Calculated properties

According to r2SCAN+D3(BJ), C3H3N7O3 [P-1] (-1.6% (100) biaxial strain) has an electron effective mass of 8.99 electron masses.

According to r2SCAN+D3(BJ), CdI2-type SiS2 [P-3m1] (+4.5% shear strain between [0001] and [11-20]) (remark: doubtful) has an electron effective mass of 0.40 electron masses.

At the r2SCAN+D3(BJ) level, YOI [R-3m] (+1.2% (0001) biaxial strain) shows an electron effective mass of 1.24 electron masses.

Measurements on SiO2 (amorphous) find an electron mass of 0.5 m_e (film, tunnelling effective mass, thermally grown thin oxide, Fowler-Nordheim tunnelling). At the r²SCAN level, SiO2 [P1] (uniaxial strain ∥ [100]: +2%, transverse dimensions constant) shows an electron effective mass of 0.58 electron masses.

At the r²SCAN level, CdMnSe2 [Cm] shows an electron effective mass of 0.17 electron masses.

According to PBEsol, a freestanding sheet of ordered In0.5Ga0.5S0.5Se0.5 (under an in-plane biaxial strain of +0.75%) has an electron effective mass of 0.30 electron masses.

According to HSE06+D3(BJ), C11H15CuCl2N2O2 [P1] (4 GPa) (remark: doubtful) has an electron effective mass of 3.64 electron masses.

According to PBEsol, AlB6P7 [R3] has an electron effective mass of 0.33 electron masses.

According to HLE16, Rh4P4Se3S [R3] has an electron effective mass of 0.43 electron masses.

At the r2SCAN+rVV10 level, CrTeBr [C2/m] shows an electron effective mass of 0.59 electron masses.

According to r²SCAN, Ba2GeO4 [P21/c] (on the lattice of Sr2GeO4) has an electron effective mass of 0.55 electron masses.

At the HSE06 level, LiVSe2 [R3m] (+1.5% biaxial strain in the (0001) plane) shows an electron effective mass of 0.56 electron masses.

At the r2SCAN+D3(BJ) level, ZrPtS4 [P2/m] (+2% (100) biaxial strain) shows an electron effective mass of 0.47 electron masses.

According to PBEsol, Pb3SnSeTe3 [R3m] (remark: doubtful) has an electron effective mass of 0.11 electron masses.

According to PBEsol, CuZnHgBSe4 [I-4] (+0.5% [100] uniaxial strain) (remark: doubtful: the gap is so narrow that the bands may be inverted) has an electron effective mass of 0.05 electron masses.

According to r²SCAN, CsPbInCl6 [P312] has an electron effective mass of 1.22 electron masses.

According to optB88-vdW, SrGeTe2 [P4/mmm] has an electron effective mass of 0.14 electron masses.

At the MVS level, C28H32HgO9 [C2] shows an electron effective mass of 2.39 electron masses.

According to mBJ, BaSr2Ti3O9 [P-3m1] (+0.8% biaxial strain in the (0001) plane) has an electron effective mass of 0.83 electron masses.

At the PBEsol level, orthorhombic BaSi2 (+1.5% (010) biaxial strain) shows an electron effective mass of 0.35 electron masses.

According to LDA, LiLuS2 [R-3m] (-4.5% (0001) biaxial strain, out-of-plane dimension fixed) has an electron effective mass of 0.33 electron masses.

According to PBEsol+D3, RbGeCl3 [R-3] has an electron effective mass of 1.28 electron masses.

According to HSE06, Mg2NaAlSe4 [I-42m] has an electron effective mass of 0.22 electron masses.

According to HSE06, K2TlPO4 [Imm2] (-1.5% (001) biaxial strain) (remark: doubtful) has an electron effective mass of 1.10 electron masses.

According to rev-vdW-DF2, ordered In0.125Ga0.875Se0.875S0.125 [P3m1] (+1% (0001) biaxial strain) has an electron effective mass of 0.09 electron masses.

At the v2-sregTM level, Sr4PBiS [I4mm] (at 1 GPa) shows an electron effective mass of 0.13 electron masses.

According to mBEEF, InPF6 [R-3] has an electron effective mass of 0.77 electron masses.

At the r²SCAN level, NiPbH6 [R-3m] shows an electron effective mass of 0.37 electron masses.

According to r²SCAN, SnHg3S4 [P-43m] has an electron effective mass of 0.30 electron masses.

At the PBEsol level, BaTa2As2O11 [R-3m] (under +3% shear between [1-100] and [11-20]) shows an electron effective mass of 0.61 electron masses.

At the rVV10 level, C6H14O5 [C2] shows an electron effective mass of 2.72 electron masses.

According to MS-PBEl, ordered Ba0.25Ca0.75Te [Cmmm] (remark: doubtful) has an electron effective mass of 0.40 electron masses.